Computed values

monoclinic Rb4SeS5 [Cm] by r2SCAN meta-GGA -> CBM effective mass 0.61 m0
tetragonal In2Ga2AlN5 [I-4m2] by DFT (PBEsol) -> CBM effective mass 0.11 m0
cubic KTl3Br4 [Pm-3m] by TASK -> CBM effective mass 0.37 m0
orthorhombic Ga2Al2As3Bi [Cmm2] by HLE17 -> CBM effective mass 0.03 m0
cubic Cd3Te2Cl2 [I213] by PBEsol+D3 -> CBM effective mass 0.17 m0
tetragonal Sn4GeSe5 [I4] by r2SCAN meta-GGA -> CBM effective mass 0.19 m0
SrH2SnO2BrCl [Cm] by DFT (PBEsol) -> CBM effective mass 0.67 m0
rhombohedral In5NP4 [R3m] by HISS -> CBM effective mass 0.07 m0
triclinic Ca2Ga4Se5S3 [P1] by DFT (PBEsol) (remark: doubtful) -> CBM effective mass 0.39 m0
MgCdZnSe2S [C2] by optB88-vdW -> CBM effective mass 0.14 m0
trigonal ScInGaAl3P6 [P3] by r2SCAN-L -> CBM effective mass 0.58 m0
orthorhombic RuP4 [C2221] by r2SCAN meta-GGA -> CBM effective mass 0.33 m0
rhombohedral NaLi2AlF6 [R-3] by r2SCAN+rVV10 -> CBM effective mass 0.64 m0
rhombohedral BeHg3Te3S [R3m] by HSE06 hybrid DFT -> CBM effective mass 0.09 m0
tetragonal Ca4AsSbO [I4mm] by HSE06 hybrid DFT -> CBM effective mass 0.26 m0
triclinic VCr3Se3S3 [P1] by r2SCAN+rVV10 (remark: not the ground state; doubtful) -> CBM effective mass 1.78 m0
hexagonal KGaGe [P63/mmc] by r2SCAN meta-GGA -> CBM effective mass 0.34 m0
rhombohedral Ge3Si7 [R3m] by GFN1-xTB (tight binding) -> CBM effective mass 0.35 m0
triclinic CaB2ZrS3O3 [P1] by DFT (PBEsol) -> CBM effective mass 1.53 m0
CaZnO2 [P-4m2] by DFT (PBEsol) -> CBM effective mass 0.27 m0
Ba2Sr2AsSe2I [P2/m] by r2SCAN meta-GGA -> CBM effective mass 0.42 m0
tetragonal AgSnSeF [P4/nmm] by N12 -> CBM effective mass 0.27 m0
trigonal AcCuTeO6 [P312] by r2SCAN+rVV10 -> CBM effective mass 1.50 m0
triclinic GaPO2S2 [P1] by MS2 -> CBM effective mass 0.92 m0